Calculations on Pb on Ga's site in GaAl7N8 (Cm) (an ordered alloy) with r2SCAN yield a Bader charge of the Pb atom in charge state +1 of 1.59 e, a Bader charge of the Pb atom in charge state 0 of 1.22 e and a Bader charge of the Pb atom in charge state -1 of 0.93 e.
Calculations on a top Pb atom (originally bonded to 7 F) carrying 2 py (py = pyridine) on (111) surface of β-PbF2 (A = 1.35 nm² per surface cell) with r²SCAN+rVV10 (remark: a state may be metastable; crowded by its periodic images) yield a q_Bader(Pb) of 1.57 e, a total Bader charge of the ligands of 0.09 e, a displacement of the Pb atom away from the surface of 0.06 angstrom, a shortest lead–surface bond length of 2.50 angstrom and a no. of Pb-surface bonds left of 4.